Simulation summary

According to harmonic transition-state theory on r²SCAN+rVV10//rev-vdW-DF2, the reaction CH2CH(CH2)O* → CH2CHCH2* + O* on Mo(110) (remark: the same calculation in rev-vdW-DF2 missed its lab check on barriers) has a log10 kf(200 °C) in s⁻¹ of 12.2, a log10 kf(300 °C) in s⁻¹ of 12.4, a log10 kf(400 °C) in s⁻¹ of 12.5 and a log10 kb (s⁻¹ per site, unit coverages) at 300 °C of -5.7.
According to harmonic transition-state theory on rev-vdW-DF2, the reaction Rh(Me-amd)(CO)2* → Rh(CH3NC(CH3)NCH2)(CO)2* + H* on Rh(111) (Me-amd: N,N'-dimethylacetamidinate) (remark: this method missed its lab check on barriers) has a log10 kf(200 °C) in s⁻¹ of 8.0, a log10 kf(300 °C) in s⁻¹ of 9.0, a log10 kf(400 °C) in s⁻¹ of 9.8 and a log10 of the reactive uptake coefficient per gas-surface collision at T = 300 °C of 0.0.
According to harmonic transition-state theory on r²SCAN+rVV10//rev-vdW-DF2, the H-transfer step from adsorbed Ru(CH2CHCHCH2) to the Ru(10-15) surface, Ru(CH2CHCHCH2)* → Ru(CH2CHCHCH)* + H* (remark: the same calculation in rev-vdW-DF2 missed its lab check on barriers) has a log10 kf(200 °C) in s⁻¹ of 7.9, a log10 kf(300 °C) in s⁻¹ of 8.7, a log10 kf(400 °C) in s⁻¹ of 9.3 and a log10 kb (s⁻¹ per site, unit coverages) at 300 °C of 4.9.
At the harmonic transition-state theory on optB88-vdW//rev-vdW-DF2 level, SiI2OCH(CH2N(CH3)2)(CH3)* → SiIOCH(CH2N(CH3)2)(CH3)* + I* on the Ni-terminated δ-Ni2Si(100) surface (b < a < c) (remark: the same calculation in rev-vdW-DF2 missed its lab check on barriers) shows a log10 kf(200 °C) in s⁻¹ of 11.0, a log10 kf(300 °C) in s⁻¹ of 11.3, a log10 kf(400 °C) in s⁻¹ of 11.4 and a log10 kb (s⁻¹ per site, unit coverages) at 300 °C of 7.3.
According to harmonic transition-state theory on optB88-vdW//rev-vdW-DF2, the reaction CF3C(O)CC(O)O* → CF2C(O)CC(O)O* + F* on Cu(111) (remark: the same calculation in rev-vdW-DF2 missed its lab check on barriers) has a log10 kf(200 °C) in s⁻¹ of 4.8, a log10 kf(300 °C) in s⁻¹ of 6.3, a log10 kf(400 °C) in s⁻¹ of 7.3 and a log10 kb (s⁻¹ per site, unit coverages) at 300 °C of 11.0.
At the harmonic transition-state theory on optB88-vdW//rev-vdW-DF2 level, the reaction Mo(N(CH3)2)3N* → Mo(N(CH3)2)3* + N* on Mo/N-terminated β-Mo2N(001) (remark: the same calculation in rev-vdW-DF2 missed its lab check on barriers; no saddle, as the path falls straight to the products) shows a log10 kf(200 °C) in s⁻¹ of 3.7, a log10 kf(300 °C) in s⁻¹ of 5.3, a log10 kf(400 °C) in s⁻¹ of 6.4 and a log10 kb (s⁻¹ per site, unit coverages) at 300 °C of 4.4.
According to harmonic transition-state theory on r²SCAN+rVV10//rev-vdW-DF2, the reaction Ti(CH3)(Cp)* → Ti(Cp)* + CH3* on Al-terminated Al3Ti(110) (remark: the same calculation in rev-vdW-DF2 missed its lab check on barriers) has a log10 kf(200 °C) in s⁻¹ of 9.3, a log10 kf(300 °C) in s⁻¹ of 9.9, a log10 kf(400 °C) in s⁻¹ of 10.4 and a log10 kb (s⁻¹ per site, unit coverages) at 300 °C of 6.0.
According to harmonic transition-state theory on RPBE//rev-vdW-DF2, the elementary step CH3CH2C(O)CHCHCHCH* + O* → CH3CHC(O)CHCHCHCH* + OH* on Ir(111) (remark: the barrier may be too low, as DFT didn't follow the whole path) has a common logarithm of the rate constant of the forward reaction in s⁻¹ per site, at 200 °C and unit coverages of 2.9, a common logarithm of the rate constant of the forward reaction in s⁻¹ per site, at 300 °C and unit coverages of 4.6, a common logarithm of the rate constant of the forward reaction in s⁻¹ per site, at 400 °C and unit coverages of 5.8 and a log10 kb (s⁻¹ per site, unit coverages) at 300 °C of 7.0.
At the harmonic transition-state theory on rev-vdW-DF2 level, the reaction Al(Me-amd)Cl* → Al(Me-amd)* + Cl* on Al-terminated θ-CuAl2(001) (Me-amd: N,N'-dimethylacetamidinate) (remark: this method missed its lab check on barriers) shows a log10 kf(200 °C) in s⁻¹ of 5.2, a log10 kf(300 °C) in s⁻¹ of 6.6, a log10 kf(400 °C) in s⁻¹ of 7.5 and a log10 kb (s⁻¹ per site, unit coverages) at 300 °C of 9.5.
According to harmonic transition-state theory on optB88-vdW//rev-vdW-DF2, cyclo[CH2CH2CH2CHCH](ads) → cyclo[CH2CH2CHCHCH](ads) + H(ads) over Al-terminated Al3Ta (110) (remark: the same calculation in rev-vdW-DF2 missed its lab check on barriers) has a log10 kf(200 °C) in s⁻¹ of 2.2, a log10 kf(300 °C) in s⁻¹ of 4.1, a log10 kf(400 °C) in s⁻¹ of 5.5 and a log10 of the reactive uptake coefficient per gas-surface collision at T = 300 °C of -7.6.
At the harmonic transition-state theory on r²SCAN+rVV10//rev-vdW-DF2 level, the reaction Ti(CH3C(CH3)O)* → Ti* + CH3C(CH3)O* on Al-terminated γ-TiAl(110) (remark: the same calculation in rev-vdW-DF2 missed its lab check on barriers; the energy of spin polarization is rev-vdW-DF2's; the slab's lower magnetic state isn't used) shows a log10 kf(200 °C) in s⁻¹ of -7.1, a log10 kf(300 °C) in s⁻¹ of -3.6, a log10 kf(400 °C) in s⁻¹ of -1.1 and a log10 kb (s⁻¹ per site, unit coverages) at 300 °C of 4.4.
According to harmonic transition-state theory on RPBE//rev-vdW-DF2, the H-transfer step from adsorbed SiHBr3 to the W(110) surface, SiHBr3* → SiBr3* + H* (remark: it probably has a faster way to split; the saddle is mainly another motion than the bond's breaking; the reactant is unbound in this method, so this means little) has a log10 kf(200 °C) in s⁻¹ of 13.0, a log10 kf(300 °C) in s⁻¹ of 13.1 and a log10 kf(400 °C) in s⁻¹ of 13.1.
According to harmonic transition-state theory on rev-vdW-DF2, the transfer of one N(CH3)2 ligand from adsorbed Al(N(CH3)2)2F to the Al/Rh-terminated RhAl(110) surface to leave adsorbed Al(N(CH3)2)F (remark: this method missed its lab check on barriers) has a log10 kf(200 °C) in s⁻¹ of 6.4, a log10 kf(300 °C) in s⁻¹ of 7.7, a log10 kf(400 °C) in s⁻¹ of 8.5, a log10 kb (s⁻¹ per site, unit coverages) at 300 °C of 8.5 and a log10 of the reactive uptake coefficient per gas-surface collision at T = 300 °C of 0.0.
According to harmonic transition-state theory on rev-vdW-DF2, dissociation of adsorbed SiBr2Cl into SiBrCl* and Br* on Si-terminated Mo3Si(110) (remark: this method missed its lab check on barriers) has a log10 kf(200 °C) in s⁻¹ of 10.6, a log10 kf(300 °C) in s⁻¹ of 10.9, a log10 kf(400 °C) in s⁻¹ of 11.2 and a log10 kb (s⁻¹ per site, unit coverages) at 300 °C of 11.1.
At the harmonic transition-state theory on optB88-vdW//rev-vdW-DF2 level, COH(ads) → CO(ads) + H(ads) on IrAl(110) with mixed Al/Ir termination (remark: the same calculation in rev-vdW-DF2 missed its lab check on barriers; the saddle is mainly another motion than the bond's breaking) shows a log10 kf(200 °C) in s⁻¹ of 5.1, a log10 kf(300 °C) in s⁻¹ of 6.6, a log10 kf(400 °C) in s⁻¹ of 7.6 and a log10 kb (s⁻¹ per site, unit coverages) at 300 °C of -9.2.
According to harmonic transition-state theory on r²SCAN+rVV10//rev-vdW-DF2, the reaction Ta(NH)Cl2* → TaCl2* + NH* on N-terminated ε-TaN(10-11) (remark: the same calculation in rev-vdW-DF2 missed its lab check on barriers; the saddle has no imaginary mode on a rigid slab; the barrier may be far too high, as the path may not begin at the reactant's lowest pose) has a log10 kf(200 °C) in s⁻¹ of 1.6, a log10 kf(300 °C) in s⁻¹ of 3.5, a log10 kf(400 °C) in s⁻¹ of 4.9 and a log10 kb (s⁻¹ per site, unit coverages) at 300 °C of 7.6.
At the harmonic transition-state theory on RPBE//rev-vdW-DF2 level, the reaction Si2Cl6* → SiCl2SiCl3* + Cl* on Si-terminated C49-TiSi2(021) (axes a < c < b) (remark: the reactant is unbound in this method, so this means little) shows a log10 kf(200 °C) in s⁻¹ of 3.0, a log10 kf(300 °C) in s⁻¹ of 4.6 and a log10 kf(400 °C) in s⁻¹ of 5.8.
At the harmonic transition-state theory on optB88-vdW//rev-vdW-DF2 level, the reaction PF* → F* + P* on Si-terminated CoSi2(111) (remark: the same calculation in rev-vdW-DF2 missed its lab check on barriers) shows a log10 kf(200 °C) in s⁻¹ of 9.2, a log10 kf(300 °C) in s⁻¹ of 9.8, a log10 kf(400 °C) in s⁻¹ of 10.2 and a log10 kb (s⁻¹ per site, unit coverages) at 300 °C of 3.5.
At the harmonic transition-state theory on rev-vdW-DF2 level, SiClI3_ads → SiI3_ads + Cl_ads on silicon-terminated tetragonal MoSi2(112) (remark: this method missed its lab check on barriers; an adsorbate has partly split; the barrier may be far too high, as the path may not begin at the reactant's lowest pose; DFT didn't follow the whole path; an earlier saddle may be higher) shows a log10 kf(200 °C) in s⁻¹ of 3.0, a log10 kf(300 °C) in s⁻¹ of 4.6 and a log10 kf(400 °C) in s⁻¹ of 5.7.
At the harmonic transition-state theory on r²SCAN+rVV10//rev-vdW-DF2 level, the reaction Ru(acac)3* → Ru(CH3C(O)CC(CH3)O)(acac)2* + H* on Al-terminated RuAl(100) precovered with 1.2 acac per nm² (1.61 nm² cell, acac: acetylacetonate) (remark: the same calculation in rev-vdW-DF2 missed its lab check on clean surfaces' barriers; the barrier may be too high, as the path starts above the reactants' lowest state; may be too fast, as any rise to the separated fragments isn't counted) shows a log10 kf(200 °C) in s⁻¹ of -11.6, a log10 kf(300 °C) in s⁻¹ of -7.5 and a log10 kf(400 °C) in s⁻¹ of -4.6.
At the harmonic transition-state theory on rev-vdW-DF2 level, the reaction BC* → B* + C* on Al/Ni-terminated NiAl(110) (remark: this method missed its lab check on barriers; the saddle has no imaginary mode on a rigid slab) shows a log10 kf(200 °C) in s⁻¹ of -0.2, a log10 kf(300 °C) in s⁻¹ of 2.1, a log10 kf(400 °C) in s⁻¹ of 3.7 and a log10 kb (s⁻¹ per site, unit coverages) at 300 °C of 2.2.
According to harmonic transition-state theory on RPBE//rev-vdW-DF2, the H-transfer step from adsorbed CH3CH2CH2C to the Pt(111) surface, CH3CH2CH2C* → CH3CH2CHC* + H* has a log10 kf(200 °C) in s⁻¹ of 2.4, a log10 kf(300 °C) in s⁻¹ of 4.3, a log10 kf(400 °C) in s⁻¹ of 5.6 and a log10 kb (s⁻¹ per site, unit coverages) at 300 °C of 6.6.
At the harmonic transition-state theory on RPBE//rev-vdW-DF2 level, the formation of CH2CN* and CH2* from CH2C(CH2)N* on the Ni/Si-terminated (111) facet of NiSi already carrying 13.0 Si adatoms per nm² (surface cell area 1.16 nm²) (remark: the surface itself rearranges) shows a log10 kf(200 °C) in s⁻¹ of -12.8, a log10 kf(300 °C) in s⁻¹ of -8.3, a log10 kf(400 °C) in s⁻¹ of -5.1 and a log10 kb (s⁻¹ per site, unit coverages) at 300 °C of -7.2.